First-principles data

PW6B95-D3(BJ)//ωB97X-D3(BJ) gives the reactant complex of the gas-phase protolysis MoOF4 + HN(CH3)2 → MoO(N(CH3)2)F3 + HF (spin-zero state) (remark: not checked against measurements) a ΔH_298 with respect to the isolated reactants of -105.0 kJ mol⁻¹.
r2SCAN meta-GGA gives an In atom (bonded to 6 O; to 5 O without the defect; 2.72 Å from the defect) at interstitial H (charge -1; as a hydroxyl; nearest metals Zn at 2.4 Å, Zn at 2.4 Å, In at 2.7 Å, In at 2.7 Å and Ga at 2.7 Å) in amorphous In-Ga-Zn-O (In:Ga:Zn = 5:1:3) (remark: not checked against measurements; a learned potential made the glass; it may ionize in a larger cell; metals trap two of the electrons, and in HSE06 such forms are almost never as stable as charge +1; without the cell's charged background, about 0.2 eV higher per unit of positive charge; with the core hole its sign may differ) an In 1s binding energy shift without final-state effects, relative to the In average in the defect-free film of 0.30 eV and an In 1s binding energy shift without final-state effects, relative to the same atom in the absence of the defect of 0.33 eV.
r2SCAN+rVV10 on rescaled rev-vdW-DF2 geometries gives substitutional O at the Ti site 0.2 Å below the Si/Ti-terminated Ti₅Si₃(0001) surface (oxygen relaxes away from the ideal site) (remark: the same calculation in rev-vdW-DF2 missed its lab check on pure metals; the slab may have a lower magnetic state) an E_sub (O from H₂O(g) − H₂(g), Ti to Ti(s)) of -1.58 eV.
ωB97M-V//PBE0-D3(BJ) gives gaseous TaCl3 (remark: spin-contaminated; a ground state's spin is unsure) a singlet–triplet splitting, ET − ES of 8.2 kJ mol⁻¹.
HSE06 hybrid DFT predicts that H at an interstitial site in a-In₂O₃ (mean over 18 sites with 3 In around the hydroxyl's O) (remark: a learned potential made the glass; not checked against measurements) has a smallest single-jump barrier for the proton to move to another O, charge +1 of 0.60 eV.
transition-state theory on HSE06-D3(BJ)//r2SCAN+rVV10 gives the reaction C6H6N* + H2 → aniline + H* at a full inhibitor layer of aniline (bound by aniline + OH* → C6H6N* + H2O; 4.2 per nm²) on amorphous HfO2 with 6.7 OH per nm² (1.19 nm² cell, gas at 10 Pa) (remark: r2SCAN+rVV10 missed its lab check on layers' densities and losses; one patch of a glass that a learned potential made) a log10[k_des(product) (s⁻¹)] at 250 °C of 12.3.
PBE0-D3(BJ) gives the gas-phase reaction Si(NH2)2(NMe2)2 → Si(NH2)2(NMe2) + NMe2 (remark: not checked against measurements) a bond dissociation enthalpy (BDE) at 298 K of 390.1 kJ mol⁻¹ and a ΔS of reaction at T = 298 K and p = 1 bar of 216 J/(mol K).
r2SCAN-D4//ωB97X-D3(BJ) predicts that the gas-phase dissociative electron attachment e⁻ + Mo(NtBu)2Cl → Mo(NtBu)2⁻ + Cl (remark: not checked against measurements) has a thermodynamic energy threshold E_thr at 0 K of 3.56 eV.
transition-state theory on HSE06-D3(BJ)//r2SCAN+rVV10 predicts that butyltrihydroxysilane adsorbed on methylated amorphous SiO2 (a model of SiOCH), with 2.8 Si-CH3 and 1.4 OH per nm² (1.45 nm² cell) (remark: not checked against measurements; one patch of a glass that a learned potential made; the slab may have a lower form) has an Arrhenius Ea for molecular desorption at 250 °C of 1.12 eV, a decadic logarithm of the molecular desorption rate constant in s⁻¹ at 150 °C of 6.4, a decadic logarithm of the molecular desorption rate constant in s⁻¹ at 250 °C of 9.0, a decadic logarithm of the molecular desorption rate constant in s⁻¹ at 350 °C of 10.7 and a decadic logarithm of the molecular desorption rate constant in s⁻¹ at 450 °C of 11.9.
rev-vdW-DF2 on r2SCAN+rVV10 geometries predicts that one Kr atom in amorphous SiBCN with 8 at.% H (Si₂₈B₂₄N₅₄C₈H₁₀ model) (site: bottleneck of one cell, ring atoms: 8 Si, 3 B, 11 N, center to nearest atom of undisturbed glass: 1.94 Å, closest contact: Kr–H 2.37 Å) (remark: not checked against measurements; the glass is a bond-switching model; counted from a lower form of the glass) has an overall diffusion barrier along the optimal minimum-energy path (MEP) through the glass, referenced to the lowest-energy site of 2.55 eV.
ωB97X-D3(BJ) predicts that the initial complex of Si(OCH₃)₄ with BH₃ on the gas-phase ligand-exchange pathway to SiH(OCH₃)₃ + BH₂OCH₃ (spin-zero state) has a S − S(separated reactants) at 298 K and 1 bar of -149.4 J/(mol K) and a Hirshfeld fragment charge (first reactant) of 0.33 e.
r2SCAN+rVV10 predicts that the reaction O-H* + AlMe2(OiPr) → O-AlMe2* + iPrOH (AlMe2(OiPr) = isopropoxodimethylaluminium) at a full inhibitor layer of acetic acid (bound by AcOH + OH* → C2H3O2* + H2O; 5.4 per nm²), less one molecule per cell, on amorphous Al2O3 with 7.2 OH per nm² (1.11 nm² cell) (remark: one patch of a glass that a learned potential made; the reference layer relaxed to a lower form; the slab has a lower form) has a q_Bader of the reacting H atom at the transition state of 0.62 e and a q_Bader of the reacting Al atom at the transition state of 2.44 e.
scalar-relativistic ωB97M-V gives the Y + Sb system (two neutral atoms in free space) (CM-frame energies, classical scattering off the repulsive wall of the lowest electronic state found) (remark: not checked against measurements) a cross section for momentum transfer at an energy of 100 eV of 5.56 Å², a cross section for momentum transfer at an energy of 300 eV of 3.41 Å², a cross section for momentum transfer at an energy of 1000 eV of 1.87 Å² and a cross section for momentum transfer at an energy of 3000 eV of 0.993 Å².
optB88-vdW//rev-vdW-DF2 predicts that Al(CH₃CH(CH₂)CH₃)Cl on the Al-terminated Al₃Ti(110) surface (remark: the same calculation in rev-vdW-DF2 missed its lab check) has a formation energy w.r.t. Al(s) + CH₄(g) + HCl(g) + H₂(g) of -0.07 eV.
r2SCAN+rVV10 predicts that the band of the bend of OH bonded to two Zr (the higher in wavenumber of 2 such; 5 modes per cell) at the reacting site before the step O-H* + HfCl4 → O-HfCl3* + HCl on hydroxylated m-ZrO₂(1̄11) surface at a bridging OH coverage of 4.5 nm⁻² (cell area 1.3 nm²) (remark: not checked against measurements) has an infrared band strength per cell for out-of-plane polarisation of 60 km/mol.
r2SCAN meta-GGA gives one impact of a neutral 15 eV Ar atom on NH₂- and NH-terminated a-Si₃N₄ (rearranged structure) (incident along the normal, aimed at a point 0.1 Å from the middle of the widest gap between the top atoms, on a line that passes 1.87 Å from H 2.1 Å below the top and 0.54 Å from N 3.1 Å below the top, slab at 0 K, at the moment of the greatest force on the projectile) (remark: not checked against measurements; one trajectory, not a mean; a learned potential made the glass) a potential energy relative to the slab at rest and the projectile at infinity of 6.13 eV.
r2SCAN+rVV10 gives a vacancy of Al paired with O in place of N at the 180° domain wall on (21-30) in wurtzite AlN (an IDB* with a kink every 2½ cells, whose step moves those kinks, charge -2, defect at (0.333, 0.667, 0) and (0.333, 0.667, -0.5) of the non-polar parent's cell, one defect per 82 Å² of wall) (remark: not checked against measurements; the defect partly reverses its neighbours; uncorrected for its images' field, which can attract the wall) an energy of attraction between the defect and the domain wall (negative if they repel) of 0.294 eV and an absolute domain-to-domain energy difference of the defect of 0.862 eV.
DFT (PBEsol) gives O replacing N in the TiN(111)/m-HfO₂(001)/TiN(111) MIM stack (0.8 Å from the electrode's outer plane at interface 1, at a site bonded to 6 Ti, 6.3×10¹³ per cm²) (remark: one site in one model; the defect moves or rebonds away from this site) an atoms-in-molecules (AIM) net charge on the oxygen atom of -1.33 e.
rev-vdW-DF2 gives Si/Ti-terminated C54-TiSi₂(131) with one Ti atom at 2.8 Å depth replaced by F (indexed with a < b < c, F off-site after relaxation) (remark: a host atom moved far off its site) a z(F) − z(top atoms of clean surface) of -1.78 angstrom, a Δr(F) relative to the lattice site of 1.12 angstrom, a nearest-neighbor F–Si distance of 1.97 angstrom, a nearest-neighbor F–Ti distance of 2.04 angstrom, a Bader charge on F of -0.85 e and a maximum displacement of the host atoms of 1.29 angstrom.
r2SCAN + spin-orbit coupling gives C40 VSi₂ in P6₂22, #180 (remark: not checked against measurements) a ballistic conductance per unit area across the (0001) plane of 0.407 ×10¹⁵ S/m², a ballistic conductance per unit area across the (101̄0) plane of 0.404 ×10¹⁵ S/m², a ballistic conductance per unit area across the (112̄0) plane of 0.409 ×10¹⁵ S/m², a ballistic conductance per unit area across the (101̄1) plane of 0.437 ×10¹⁵ S/m² and an average Sharvin conductance per unit area over all plane orientations of 0.428 ×10¹⁵ S/m².
HISS gives a C vacancy near the interface of SiO2 on 4H-SiC(11-20) (in 4H-SiC, d = 3.8 Å from interface 2, site CN = 4 (Si)) (remark: one site in one model; shallow levels aren't counted; includes a wider rearrangement of the stack; the carrier is trapped on other atoms nearby) a stable charge state q at EF = EV (4H-SiC) of 2 e and a stable charge q for a Fermi energy at the 4H-SiC conduction-band edge of -2 e.
DFT (PBEsol) gives Mn substituting for Al at the Σ5 (310)[001] symmetric tilt grain boundary in CsCl-type IrAl (one solute atom per 0.85 nm²) (remark: not checked against measurements) a change in Griffith work of interfacial separation per solute atom (Rice-Wang, negative if embrittling), solute at the energetically preferred site on either fracture surface of 0.36 eV.
r2SCAN+rVV10 predicts that O2 on Se's site in free-standing monolayer PdSe2 (pentagonal) (remark: not checked against measurements) has an E_form (neutral, O₂(g) and Se(s) reservoirs) of -0.60 eV.
r2SCAN + harmonic transition-state theory predicts that F diffusing interstitially in Ni₃Si in Pm3̄m, #221 (remark: not checked against measurements; most of the impurity would be trapped at vacancies, so a measured diffusivity would be lower) has a base-10 logarithm of the diffusivity D (m²/s) at 100 °C of -20.0, a base-10 logarithm of the diffusivity D (m²/s) at 400 °C of -13.8, a base-10 logarithm of the diffusivity D (m²/s) at 800 °C of -10.9, an effective activation energy of diffusivity, −kB d(ln D)/d(1/T), at 400 °C of 1.04 eV and a log10 D0 (D0 in m²/s, T = 400 °C) of -6.0.
DFT (PBEsol) predicts that the band of the scissor of CH2 bonded to C and N (mixed with the antisymmetric deformation of CH3 bonded to C; antisymmetric deformation of CH3 bonded to N; 2 modes per cell) at the reacting site after the step Si-H* + Hf(NEtMe)4 → Si-Hf(NEtMe)3* + HNEtMe on Si(100)-(2×1)-H phase with all dimers doubly occupied as H–Si–Si–H (cell area 1.2 nm²) (remark: not checked against measurements; the product may have lower forms) has an infrared band strength per cell for out-of-plane polarisation of 1.9 km/mol.
r2SCAN-D4//ωB97X-D3(BJ) gives dissociative electron capture by gaseous V(NH₂)₄ to form the V(NH₂)₃⁻ anion and neutral NH₂ (remark: not checked against measurements) a thermodynamic energy threshold E_thr at 0 K of 3.11 eV.
LAK on r2SCAN geometries gives an In atom (bonded to 6 O; 3.93 Å from the defect) at an O vacancy (charge +2; the missing O was bonded to 2 In and 1 Ga; nearest metals In at 2.1 Å, In at 2.2 Å, Ga at 2.2 Å, In at 3.2 Å and In at 3.9 Å) in amorphous In-Ga-Zn-O (In:Ga:Zn = 4:1:1) (remark: such values missed their lab check, which had only other elements; a learned potential made the glass) a nuclear quadrupole interaction constant C_Q(¹¹⁵In) of -283 MHz.
transition-state theory on RPBE//r2SCAN+rVV10 predicts that the reaction CH3Cl(g) → CH3* + Cl* (dissociative adsorption) at two neighbouring top atoms (bare Si and bare Si) on otherwise hydrogen-covered 4H-SiC(0001) (0.98 nm² surface cell) (remark: r2SCAN+rVV10 missed its lab check on barriers; a spin crossing wasn't calculated; its electronic state is in doubt) has a log10 r (r in s⁻¹ per free site), from the gas phase at 1 Torr and 1100 °C of 2.2, a log10 r (r in s⁻¹ per free site), from the gas phase at 1 Torr and 1350 °C of 2.6 and a log10 r (r in s⁻¹ per free site), from the gas phase at 1 Torr and 1600 °C of 2.9.
r2SCAN on r2SCAN+rVV10 geometries predicts that a C atom (bonded to 3 F and C) of intact adsorbed CF3COOH on Ir(111), with a quarter layer of O in fcc hollows (2×2) (coverage 0.98 per nm²) (remark: at best metastable, as a reacted form is lower; a bond of the surface opens) has a Bader effective charge of carbon in the ground state of 1.91 e, a C Bader charge (core-hole state, incl. hole charge) of 0.94 e and an adsorbate Bader electron gain in the core-hole state (overstates charge transfer) of 0.49.
HSE06 hybrid DFT gives gadolinium and fluorine co-doped monoclinic Hf₀.₅Zr₀.₅O₂ (P21/c) with cation-site and anion-site dopant fractions of 6.25% and 3.12% respectively (zero stress, one Hf₁₅Zr₁₅Gd₂O₆₂F₂ special quasirandom structure (SQS)) (remark: not checked against measurements; 4f levels left out) a calculated VBM–CBM gap (counting any defect levels) of 5.54 eV.
HSE06 hybrid DFT predicts that wurtzite GaN alloyed with Ca and Ti at 4.17% and 4.17% of the cation sites, respectively (zero stress, one Ga₄₄Ca₂Ti₂N₄₈ special quasirandom structure (SQS)) (remark: this method missed its lab check) has a calculated VBM–CBM gap (counting any defect levels) of 3.24 eV.
RPBE//rev-vdW-DF2 gives acac adsorbed on Mo(111) (acac: acetylacetonate) (remark: the same calculation in rev-vdW-DF2 missed its lab check) a ΔE_form with CH₄, H₂O and H₂ gases as the energy reference of 4.76 eV.